With optB88-vdW, we obtain for L12 Pt₃Al (ε_biax = -2% in the (111) plane) a volume of 14.8 A^3/atom. Calculations on TiTaO4 in P21/c with SevenNet-0 (machine-learned potential) yield a formation energy of -2.90 eV atom⁻¹. With LDA, we obtain for NaMgSb in P4/nmm, No. 129 a computed Eg (direct) of 1.149 eV. With PBEsol, we obtain for InCuO in P2₁/m, No. 11 (under 4.5 GPa) a DOS within ~0.4 eV of EF of 0.186 states/eV per atom. With mBEEF, we obtain for NbSTe in F-43m, No. 216 (lattice fixed to that of PtSTe) a computed band gap of 0.00 eV. With HSE06, we obtain for V₂Al in Fmmm, No. 69 a computed band gap of 0.00 eV. Calculations on InAlPSb in P-4m2, No. 115 with PET-MAD-S 1.6 (machine-learned potential) yield a Hill-averaged shear modulus GH of 29.03 GPa, a Young's modulus E in the Hill approximation of 74.60 GPa, a c11 of 101.1 GPa, a c12 of 27.35 GPa, a c13 of 44.75 GPa and a c33 of 84.33 GPa. With rSCAN, we obtain for Ta3B2 in P4/mbm (-1.5% biaxial strain in the (110) plane) a DOS within ~0.2 eV of EF of 0.245 states/eV per atom.